First-principles data

DFT (PBEsol) predicts that SrCu2PbSb2 (space group P-3m1) has a cell volume per atom of 24.5 Å3/atom. DFT (r2SCAN) predicts that Ag8In3 (space group C2/m) (+2.4% shear strain between [100] and [010]) has a density of states within about 0.4 eV of the Fermi energy of 0.267 states/eV per atom, an E<sub>strained</sub> − E<sub>unstrained</sub> of 1.793 meV per atom and a shear component of the stress tensor of 1.200 GPa.